Simulation summary

With HSE06, we obtain for Y4Au4SiGe3 (Cm) ((010) biaxial strain, ε = +1.2%) a DOS within ~0.4 eV of E_F of 0.329 states/eV per atom, an E_strained − E_unstrained of 2.950 meV/atom and an average in-plane stress (tensile positive) of 1.837 GPa.

Calculations on half-Heusler TiPtGe ((110) biaxial strain, ε = +2.4%) with r²SCAN yield a hole eff. mass (directional harmonic avg.) of 0.588 mₑ, an E_strained − E_unstrained of 16.92 meV/atom and an average in-plane stress (tensile positive) of 6.202 GPa.